Simulation summary

[r²SCAN+rVV10] orthorhombic aluminium dichloride (AlCl2) (Pnna): self-trapping energy EST of a hole = 1.52 eV, position of the hole polaron level relative to the valence band edge = 3.15 eV